LDA gives the (110) face of CsO (Cmce) (15.9 Å film) an electron affinity χ of 1.1 eV. rev-vdW-DF2 gives a 2D slab of In2Ga2SSe3 (Pm) (2 layers) (remark: doubtful) an electron affinity χ of 4.9 eV.